{"formula": "Mo2MnO8", "sg": "P-1", "xc": "hybrid DFT (HSE06)", "calculated monolayer band gap [eV]": 3.58}
{"formula": "GeSeS", "sg": "Pmm2", "xc": "r2SCAN+rVV10", "calculated monolayer band gap [eV]": 0.84, "calculated minimum direct band gap of the monolayer [eV]": 0.93}
{"formula": "NbS2", "sg": "P1", "case": "layer: kind 3 of 3", "xc": "r2SCAN+rVV10", "calculated monolayer band gap [eV]": 0.27, "calculated minimum direct band gap of the monolayer [eV]": 0.38}
{"formula": "C20H12FeN8Pd", "sg": "P-1", "xc": "r2SCAN+rVV10", "calculated monolayer band gap [eV]": 1.42, "calculated minimum direct band gap of the monolayer [eV]": 1.42}
{"formula": "Bi5O7F", "sg": "P-1", "xc": "hybrid DFT (HSE06)", "calculated monolayer band gap [eV]": 3.91}
{"formula": "InTe", "sg": "C2/m", "xc": "hybrid DFT (HSE06)", "calculated monolayer band gap [eV]": 2.15}
{"formula": "HgAsP", "sg": "Cm", "xc": "hybrid DFT (HSE06)", "calculated monolayer band gap [eV]": 0.84}
{"formula": "Cr3In2F8", "sg": "P-1", "xc": "hybrid DFT (HSE06)", "calculated monolayer band gap [eV]": 3.77}
{"formula": "Bi4P6S18", "sg": "P21/c", "xc": "hybrid DFT (HSE06)", "calculated monolayer band gap [eV]": 2.83}
{"formula": "AlSb2Te2BrCl4", "sg": "C2/c", "xc": "hybrid DFT (HSE06)", "calculated monolayer band gap [eV]": 1.21}
{"formula": "Sr5C4S", "sg": "Cm", "xc": "r2SCAN+rVV10", "calculated monolayer band gap [eV]": 0.00}
{"formula": "Ca2SeBr2", "sg": "P-3m1", "xc": "hybrid DFT (HSE06)", "calculated monolayer band gap [eV]": 4.34}